{"formula": "HfZrO4", "sg": "Pc", "case": "vacancy of Hf next to interstitial H, polar orthorhombic phase, Hf and Zr in alternate (001) planes, charge -1, atom: Hf with 6 O at 2.00 to 2.24 Å, 3.8 Å from the defect", "xc": "r2SCAN ΔSCF", "remark": "such values missed their lab check, which had only other elements; the frozen core may make Hf's shifts 10 to 20% too large", "ΔBE(Hf 4f) vs. defect-free bulk [eV]": -0.02, "initial-state component of the hafnium 4f XPS chemical shift, referenced to the defect-free host [eV]": -0.03, "screening contribution to the Hf 4f binding-energy shift with respect to the pristine crystal [eV]": 0.01}
{"formula": "zircon-type HfSiO4", "case": "Hf monovacancy (V_Hf), charge -4, atom: Hf with 8 O at 1.96 to 2.43 Å, 3.5 Å from the defect", "xc": "HSE06 ΔSCF on r2SCAN geometries", "remark": "such values missed their lab check, which had only other elements; the frozen core may make Hf's shifts 10 to 20% too large", "ΔBE(Hf 4f) vs. defect-free bulk [eV]": -1.52}
{"formula": "monoclinic HfO2", "case": "Sc replacing Hf (Sc_Hf), charge -1, atom: Hf with 7 O at 2.02 to 2.27 Å, 3.3 Å from the defect", "xc": "r2SCAN ΔSCF", "remark": "such values missed their lab check, which had only other elements; the frozen core may make Hf's shifts 10 to 20% too large", "ΔBE(Hf 4f) vs. defect-free bulk [eV]": -0.28, "initial-state component of the hafnium 4f XPS chemical shift, referenced to the defect-free host [eV]": -0.28, "screening contribution to the Hf 4f binding-energy shift with respect to the pristine crystal [eV]": 0.00}
{"formula": "a-HfO2/a-Al2O3 stack", "case": "Hf atom (bonded to 6 O at 1.99 to 2.61 Å; 3.7 Å from the defect's centre; 0.6 Å into the amorphous HfO2 from the interface) at an O vacancy (charge +1; spin moment 1 μB; 4.1 Å into the amorphous HfO2 from the interface) in a stack", "xc": "r2SCAN ΔSCF on HSE06 geometries", "remark": "atoms' shifts narrowly missed their lab check; one small model of the interface; the mean of any spin-split line; includes a wider rearrangement of the stack; includes a move of the unpaired electrons, which photoemission may not show; the frozen core made Hf's shifts 21% too large in test molecules", "ΔEB(Hf 4f) referenced to the average line position inside the a-HfO2 layer without the defect [eV]": -0.51}
{"formula": "o-Hf0.5Zr0.5O2(100)/a-SiO2 heterostructure", "case": "Hf atom (bonded to 7 O at 2.05 to 2.27 Å; 2.7 Å from the defect's centre; 4.0 Å into the orthorhombic Hf0.5Zr0.5O2 from the interface) at interstitial H (charge +1; 4.0 Å into the orthorhombic Hf0.5Zr0.5O2 from the interface) in a stack", "xc": "PBEsol ΔSCF on HSE06 geometries", "remark": "atoms' shifts narrowly missed their lab check; one small model of the interface; the alloy is an ordered stand-in; the frozen core made Hf's shifts 21% too large in test molecules", "ΔEB(Hf 4f) relative to the same atom in the defect-free system [eV]": 0.18, "initial-state contribution to the Hf 4f core-level shift relative to the same atom without the defect [eV]": 0.19, "final-state relaxation contribution to the Hf 4f BE shift vs. the same atom with no defect [eV]": -0.01}